DFT results

Formula & Symmetry & Case & Functional & Remark & Result \\
\hline
SnNiHo & Pnma, orthorhombic & - & r²SCAN & 4f moments left out & magnetization M 0.0 μ_B/atom \\
Cu₂PtSc₃ & P-3m1, trigonal & gap: HSE06, wavelength: 248, period: 100, width: 30, height: 150 & Meep, on PBEsol & - & wire-grid PER at 248 nm 34.8 dB; wire-grid transmission for the passed polarisation at 248 nm 44 % \\
Co₉Zr₂Hf (01-18) surface & R-3m, rhombohedral & - & r²SCAN & - & electron work function 4.3 eV \\
RbSbB₂O₆ & Pmn2₁, orthorhombic & - & HSE & - & magnetization M 0.0 μ_B/atom \\
HgScLa & P4/nmm, tetragonal & - & r2SCAN, with independent particles & - & k_film(193 nm) 1.83; Re(ñ) of the film at 193 nm 1.34; film thickness required to reach an optical density of 3 at 193 nm 60 nm \\
K2NiF4-type AlNdCaO₄ & I4mm, tetragonal & - & r2SCAN+U & - & bulk modulus 176 GPa \\
Na2EuGeS4 & I-42m & (310) surface & r²SCAN & may be polar & surface energy 0.4 J/m2 \\
NiY₂BaO₅ & Immm, orthorhombic & temperature: 300, mass of: Ba, mass: 226.0 & Boltzmann equation in the hybrid HSE06, with Ba's mass set to 226 & - & HSE06-BTE average phonon linewidth normalized by frequency at 300 K with mass substitution on one element 5.45 %; κC/(κP + κC) at T = 300 K (phonon BTE, HSE06, mass substitution on one element) 19.43 %; 4ph share of the total scattering rate of heat-carrying phonons at 300 K (HSE06 phonon BTE, mass substitution on one element) 16.4 %; Λ50% of κL accumulation (300 K, BTE, HSE06, one element's mass changed) 5.8 nm \\
MgCd2Te3 & Imm2 & - & r2SCAN+rVV10 & - & maximum directional lattice thermal conductivity at 300 K from the Boltzmann transport equation with r2SCAN 4.59 W/m-K \\
Zn₇Fe & Fm-3m, cubic & - & r²SCAN & - & maximum local magnetic moment 2.75 μB; magnetic polarization J 0.27 T; abs(P(EF)) 0.00 %; magnetic energy difference ΔE = E_other − EFM (lowest-energy other order) 11 meV per magnetic atom \\
Ti₃O₃N₂ & Cmcm, orthorhombic & - & r2SCAN, of the electrons alone, at long wavelengths & - & refractive index anisotropy (Δn) 0.447; refractive index (RI) 2.779 \\
Ru₂LaSi₂ & I4/mmm, tetragonal & - & r²SCAN & - & calculated density 7.38 g/cm^3; energy above the convex hull of competing phases -106 meV atom⁻¹; cohesive energy 6.12 eV/atom; DOS at the Fermi level 0.37 per eV per atom \\
Mg₄Te₃S & R3m, rhombohedral & - & Boltzmann equation in r2SCAN+rVV10 & - & coherence fraction κC/(κP + κC) at 300 K from r2SCAN BTE calculations 2.12 %; max-to-min anisotropy ratio of the phonon thermal conductivity at 300 K from r²SCAN BTE calculations 1.35; minimum over directions of the lattice thermal conductivity κl at 300 K from r2SCAN Boltzmann transport 5.63 W/m-K; mean fractional phonon linewidth at T = 300 K from r²SCAN Boltzmann transport calculations 1.15 %; κl,avg (300 K, phonon BTE, r2SCAN) 6.93 W/m-K; mean phonon thermal conductivity κph at 300 K and 20 nm grain size calculated using r2SCAN with van der Waals corrections 2.13 W/m-K \\
Ti₂Sc₂O₇ & Fd-3m, cubic & - & HSE & - & mean atomic volume 11 Å³ per atom \\
B2 HfRu & Pm-3m & - & G0W0 from r2SCAN & - & hot-electron lifetime at 2 eV (G0W0) 11.5 fs; electron IMFP at 2 eV (G0W0) 5.3 nm; electron IMFP at 5 eV (G0W0) 1.35 nm; τh at 2 eV (G₀W₀) 20.1 fs; inelastic scattering length of holes at 2 eV in the G0W0 approximation 8.4 nm \\
Li2Ni2GaAlO6 & C2 & - & r2SCAN+U & - & mean atomic volume 9 Å³ per atom \\
Bi₃SbTe₂ (20-1) surface & C2/c, monoclinic & - & r2SCAN+rVV10 & - & surface energy 0.4 J/m2 \\
CdSbS₂Cl & Pnma, orthorhombic & - & r2SCAN+rVV10 & - & calculated density 4.76 g/cm^3; energy above the convex hull of competing phases -22 meV atom⁻¹; cohesive energy 3.09 eV/atom \\
CsAsTe₂ & P2₁/c, monoclinic & - & r2SCAN+rVV10 & - & calculated density 5.03 g/cm^3; energy above the convex hull of competing phases 32 meV atom⁻¹; cohesive energy 2.77 eV/atom \\
TiVB4 & P6/mmm & - & r²SCAN & - & shear modulus 262 GPa; Young modulus 598 GPa \\
MoGe2 & Pnma & - & r²SCAN & - & formation energy per atom -0.1 eV/atom \\
KAlSb4 & Pnma & temperature: 300 & GGA-PBEsol & - & largest eigenvalue of the κl tensor at 300 K (Peierls–Boltzmann equation, DFT-PBEsol) 1.79 W/m-K; PBEsol-BTE mean phonon thermal conductivity at 300 K neglecting phonon-isotope scattering 0.90 W/m-K; four-phonon scattering fraction for heat-carrying phonons at 300 K (BTE, PBEsol) 17.5 %; Λ50 (PBEsol phonon BTE, 300 K) 9.2 nm; a-axis lattice thermal conductivity at 300 K (BTE, PBEsol) 0.46 W/m-K; BTE-calculated LTC parallel to the b axis at 300 K using the PBEsol functional 1.79 W/m-K \\
Ba₂CN₂F₂ & Cmce, orthorhombic & temperature: 900, bands: hse06, carriers: holes, doping: 19 & r2SCAN's bands fitted to HSE06's (with spin-orbit coupling) & - & band-gap energy of the bands employed, from HSE06 with spin-orbit coupling (SOC) 4.70 eV \\
LuZrGe4 & Amm2 & - & r²SCAN & - & mean atomic volume 19 Å³ per atom \\